Formula  Space group  System  Functional  Result  experimental value
infinite-layer CaCuO2  -  biaxially strained by +2.4% in the (001) plane  PW91  cell volume per atom 12.5 Å³/atom  -
L12 TiPt3  #221  biaxially strained by -2.4% in the (001) plane  DFT-r2SCAN  DOS within ~0.2 eV of EF 0.359 states/eV per atom; avg. Fermi velocity vF 3.116 10⁵ m/s; energy relative to the unstrained structure 22.32 meV/atom; average in-plane stress (tensile positive) -10.28 GPa  -
calcite-type aluminum orthoborate  -  +3% biaxial strain parallel to (0001), zero out-of-plane strain  DFT-PBEsol  computed minimum vertical band gap 5.579 eV  -
InAlN2  P3m1  -0.5% biaxial strain in the (0001) plane  GW (G0W0 from PBEsol)  computed E_gap 1.92 eV  Al0.5In0.5N (alloy, wurtzite, P63mc): optical gap 2.56 eV (film, sputtered on sapphire, degenerate n-type 10^20-10^21 cm-3, Burstein-Moss shifted)